Calculated properties

Q: What does DFT (r2SCAN) give for Mg3La6N (space group R-3m)?
A: The Fermi-level DOS projected onto La 5d orbitals (per eV per La atom) is 1.07, the Fermi-level DOS projected onto La 4f orbitals (per eV per La atom) is 0.099 and the Fermi-level DOS projected onto N 2p orbitals (per eV per N atom) is 0.090.

Q: What does DFT (r2SCAN) give for β-Sn3Co?
A: The Fermi-level DOS projected onto Co 3d orbitals (per eV per Co atom) is 0.55, the Fermi-level DOS projected onto Sn 5s orbitals (per eV per Sn atom) is 0.047 and the Fermi-level DOS projected onto Sn 5p orbitals (per eV per Sn atom) is 0.16.

Task: estimate the DFT (r2SCAN) result for SnPt3La (space group I4mm).
Answer: Fermi-level DOS projected onto La 5d orbitals (per eV per La atom) 0.51, Fermi-level DOS projected onto La 4f orbitals (per eV per La atom) 0.096, Fermi-level DOS projected onto Pt 5d orbitals (per eV per Pt atom) 0.26, Fermi-level DOS projected onto Sn 5s orbitals (per eV per Sn atom) 0.065 and Fermi-level DOS projected onto Sn 5p orbitals (per eV per Sn atom) 0.44

Q: What does r2SCAN+U give for CrAg3F7 (space group Cm)?
A: The Fermi-level DOS projected onto Ag 4d orbitals (per eV per Ag atom) is 0.29, the Fermi-level DOS projected onto Cr 3d orbitals (per eV per Cr atom) is 0.15 and the Fermi-level DOS projected onto F 2p orbitals (per eV per F atom) is 0.069.

Task: estimate the DFT (r2SCAN) result for Mg6Au5Zn (space group Immm).
Answer: Fermi-level DOS projected onto Au 5d orbitals (per eV per Au atom) 0.043 and Fermi-level DOS projected onto Zn 3d orbitals (per eV per Zn atom) 0.004

Task: estimate the DFT (r2SCAN) result for iridium monoboride (space group P4/nmm).
Answer: Fermi-level DOS projected onto Ir 5d orbitals (per eV per Ir atom) 0.40 and Fermi-level DOS projected onto B 2p orbitals (per eV per B atom) 0.10

Task: estimate the DFT (r2SCAN) result for ZrZn12 (space group I4/mmm).
Answer: Fermi-level DOS projected onto Zr 4d orbitals (per eV per Zr atom) 1.28 and Fermi-level DOS projected onto Zn 3d orbitals (per eV per Zn atom) 0.007

Q: What does DFT (r2SCAN) give for In2RuMg8 (space group Immm)?
A: The Fermi-level DOS projected onto Ru 4d orbitals (per eV per Ru atom) is 0.87, the Fermi-level DOS projected onto In 5s orbitals (per eV per In atom) is 0.042 and the Fermi-level DOS projected onto In 5p orbitals (per eV per In atom) is 0.87.

Task: estimate the DFT (r2SCAN) result for Ti3SiC2 (space group P63/mmc).
Answer: Fermi-level DOS projected onto Ti 3d orbitals (per eV per Ti atom) 0.59, Fermi-level DOS projected onto Si 3p orbitals (per eV per Si atom) 0.14 and Fermi-level DOS projected onto C 2p orbitals (per eV per C atom) 0.049

Q: What does DFT (r2SCAN) give for AlHo2 (space group Pnma)?
A: The Fermi-level DOS projected onto Ho 5d orbitals (per eV per Ho atom) is 0.83 and the Fermi-level DOS projected onto Al 3p orbitals (per eV per Al atom) is 0.33.

Task: estimate the DFT (r2SCAN) result for Ca2Pt3AuSi4 (space group P-4m2).
Answer: Fermi-level DOS projected onto Ca 3d orbitals (per eV per Ca atom) 0.33, Fermi-level DOS projected onto Pt 5d orbitals (per eV per Pt atom) 0.24, Fermi-level DOS projected onto Au 5d orbitals (per eV per Au atom) 0.14 and Fermi-level DOS projected onto Si 3p orbitals (per eV per Si atom) 0.40

Q: What does DFT (r2SCAN) give for Al2Pd9Y (space group P4/mmm)?
A: The Fermi-level DOS projected onto Y 4d orbitals (per eV per Y atom) is 0.40, the Fermi-level DOS projected onto Pd 4d orbitals (per eV per Pd atom) is 0.61 and the Fermi-level DOS projected onto Al 3p orbitals (per eV per Al atom) is 0.18.

Q: What does r2SCAN+rVV10 give for AuSn5Te4 (space group I4/mmm)?
A: The Fermi-level DOS projected onto Au 5d orbitals (per eV per Au atom) is 0.063, the Fermi-level DOS projected onto Sn 5s orbitals (per eV per Sn atom) is 0.062, the Fermi-level DOS projected onto Sn 5p orbitals (per eV per Sn atom) is 0.32, the Fermi-level DOS projected onto Te 5s orbitals (per eV per Te atom) is 0.017 and the Fermi-level DOS projected onto Te 5p orbitals (per eV per Te atom) is 0.15.

Task: estimate the DFT (r2SCAN) result for VLa2BaN4 (space group Cmcm).
Answer: Fermi-level DOS projected onto Ba 5d orbitals (per eV per Ba atom) 0.46, Fermi-level DOS projected onto La 5d orbitals (per eV per La atom) 0.52, Fermi-level DOS projected onto La 4f orbitals (per eV per La atom) 0.061, Fermi-level DOS projected onto V 3d orbitals (per eV per V atom) 1.07 and Fermi-level DOS projected onto N 2p orbitals (per eV per N atom) 0.089

Q: What does DFT (r2SCAN) give for AlHf2Si3 (space group Amm2)?
A: The Fermi-level DOS projected onto Hf 5d orbitals (per eV per Hf atom) is 0.46, the Fermi-level DOS projected onto Al 3p orbitals (per eV per Al atom) is 0.11 and the Fermi-level DOS projected onto Si 3p orbitals (per eV per Si atom) is 0.094.

Task: estimate the DFT (r2SCAN) result for Rh3Si2 (space group P-3m1).
Answer: Fermi-level DOS projected onto Rh 4d orbitals (per eV per Rh atom) 0.26 and Fermi-level DOS projected onto Si 3p orbitals (per eV per Si atom) 0.089

Q: What does DFT (r2SCAN) give for CoMnY2Si2 (space group P-4m2)?
A: The Fermi-level DOS projected onto Y 4d orbitals (per eV per Y atom) is 0.66, the Fermi-level DOS projected onto Mn 3d orbitals (per eV per Mn atom) is 0.78, the Fermi-level DOS projected onto Co 3d orbitals (per eV per Co atom) is 0.43 and the Fermi-level DOS projected onto Si 3p orbitals (per eV per Si atom) is 0.14.

Q: What does DFT (r2SCAN) give for RhLa2Ge3 (space group Fmmm)?
A: The Fermi-level DOS projected onto La 5d orbitals (per eV per La atom) is 0.36, the Fermi-level DOS projected onto La 4f orbitals (per eV per La atom) is 0.036, the Fermi-level DOS projected onto Rh 4d orbitals (per eV per Rh atom) is 0.20, the Fermi-level DOS projected onto Ge 4s orbitals (per eV per Ge atom) is 0.005 and the Fermi-level DOS projected onto Ge 4p orbitals (per eV per Ge atom) is 0.16.

Q: What does DFT (r2SCAN) give for Rh8MgLa3 (space group R3m)?
A: The Fermi-level DOS projected onto La 5d orbitals (per eV per La atom) is 0.37, the Fermi-level DOS projected onto La 4f orbitals (per eV per La atom) is 0.039 and the Fermi-level DOS projected onto Rh 4d orbitals (per eV per Rh atom) is 0.70.

Task: estimate the DFT (r2SCAN) result for TbTc2 (space group P63/mmc).
Answer: Fermi-level DOS projected onto Tb 5d orbitals (per eV per Tb atom) 0.47 and Fermi-level DOS projected onto Tc 4d orbitals (per eV per Tc atom) 1.30

Q: What does DFT (r2SCAN) give for Ca2NiPt3Sb4 (space group P-4m2)?
A: The Fermi-level DOS projected onto Ca 3d orbitals (per eV per Ca atom) is 0.27, the Fermi-level DOS projected onto Ni 3d orbitals (per eV per Ni atom) is 0.93, the Fermi-level DOS projected onto Pt 5d orbitals (per eV per Pt atom) is 0.29, the Fermi-level DOS projected onto Sb 5s orbitals (per eV per Sb atom) is 0.067 and the Fermi-level DOS projected onto Sb 5p orbitals (per eV per Sb atom) is 0.41.

Task: estimate the DFT (r2SCAN) result for Zn2AgMg3 (space group P4/mmm).
Answer: Fermi-level DOS projected onto Ag 4d orbitals (per eV per Ag atom) 0.024 and Fermi-level DOS projected onto Zn 3d orbitals (per eV per Zn atom) 0.004

Task: estimate the DFT (r2SCAN) result for CaLaIr4 (space group F-43m).
Answer: Fermi-level DOS projected onto Ca 3d orbitals (per eV per Ca atom) 0.12, Fermi-level DOS projected onto La 5d orbitals (per eV per La atom) 0.29, Fermi-level DOS projected onto La 4f orbitals (per eV per La atom) 0.066 and Fermi-level DOS projected onto Ir 5d orbitals (per eV per Ir atom) 1.41

Task: estimate the DFT (r2SCAN) result for YSc3Mg2 (space group P4/mmm).
Answer: Fermi-level DOS projected onto Y 4d orbitals (per eV per Y atom) 1.06 and Fermi-level DOS projected onto Sc 3d orbitals (per eV per Sc atom) 1.27

Task: estimate the DFT (r2SCAN) result for Nb3TaZr (space group Cmcm).
Answer: Fermi-level DOS projected onto Zr 4d orbitals (per eV per Zr atom) 1.37, Fermi-level DOS projected onto Ta 5d orbitals (per eV per Ta atom) 1.15 and Fermi-level DOS projected onto Nb 4d orbitals (per eV per Nb atom) 1.36

Q: What does DFT (r2SCAN) give for AuRhNbTi (space group P4mm)?
A: The Fermi-level DOS projected onto Ti 3d orbitals (per eV per Ti atom) is 1.48, the Fermi-level DOS projected onto Nb 4d orbitals (per eV per Nb atom) is 1.31, the Fermi-level DOS projected onto Rh 4d orbitals (per eV per Rh atom) is 0.50 and the Fermi-level DOS projected onto Au 5d orbitals (per eV per Au atom) is 0.16.

Task: estimate the DFT (r2SCAN) result for Pt3Co3Ti2 (space group Pmmm).
Answer: Fermi-level DOS projected onto Ti 3d orbitals (per eV per Ti atom) 0.18, Fermi-level DOS projected onto Co 3d orbitals (per eV per Co atom) 0.49 and Fermi-level DOS projected onto Pt 5d orbitals (per eV per Pt atom) 0.087

Task: estimate the DFT (r2SCAN) result for Am2PN4 (space group Pnma).
Answer: Fermi-level DOS projected onto Am 6d orbitals (per eV per Am atom) 0.089, Fermi-level DOS projected onto Am 5f orbitals (per eV per Am atom) 1.38, Fermi-level DOS projected onto P 3p orbitals (per eV per P atom) 0.024 and Fermi-level DOS projected onto N 2p orbitals (per eV per N atom) 0.19

Task: estimate the DFT (r2SCAN) result for BaLaRh2In4 (space group Amm2).
Answer: Fermi-level DOS projected onto Ba 5d orbitals (per eV per Ba atom) 0.27, Fermi-level DOS projected onto La 5d orbitals (per eV per La atom) 0.45, Fermi-level DOS projected onto La 4f orbitals (per eV per La atom) 0.059, Fermi-level DOS projected onto Rh 4d orbitals (per eV per Rh atom) 0.33, Fermi-level DOS projected onto In 5s orbitals (per eV per In atom) 0.049 and Fermi-level DOS projected onto In 5p orbitals (per eV per In atom) 0.28

Q: What does DFT (r2SCAN) give for RuVNb14 (space group P4/mmm)?
A: The Fermi-level DOS projected onto Nb 4d orbitals (per eV per Nb atom) is 0.95, the Fermi-level DOS projected onto V 3d orbitals (per eV per V atom) is 1.03 and the Fermi-level DOS projected onto Ru 4d orbitals (per eV per Ru atom) is 0.60.

Q: What does DFT (r2SCAN) give for Cu3RhLa2Ge4 (space group P-4m2)?
A: The Fermi-level DOS projected onto La 5d orbitals (per eV per La atom) is 0.69, the Fermi-level DOS projected onto La 4f orbitals (per eV per La atom) is 0.10, the Fermi-level DOS projected onto Rh 4d orbitals (per eV per Rh atom) is 1.10, the Fermi-level DOS projected onto Cu 3d orbitals (per eV per Cu atom) is 0.15, the Fermi-level DOS projected onto Ge 4s orbitals (per eV per Ge atom) is 0.061 and the Fermi-level DOS projected onto Ge 4p orbitals (per eV per Ge atom) is 0.42.

Task: estimate the DFT (r2SCAN) result for Ta6RhPt (space group Pm-3).
Answer: Fermi-level DOS projected onto Ta 5d orbitals (per eV per Ta atom) 0.72, Fermi-level DOS projected onto Rh 4d orbitals (per eV per Rh atom) 0.51 and Fermi-level DOS projected onto Pt 5d orbitals (per eV per Pt atom) 0.46